Computed values

At the r2SCAN+rVV10 level, the reaction O-H* + BH3 → O-BH2* + H2 (first ligand exchange) on α-cristobalite SiO2(101) surface with 4.9 single silanol groups/nm² (1.63 nm² supercell) (remark: charges from the smooth valence density) shows a Bader charge of the reacting B atom at the transition state of 1.92 e.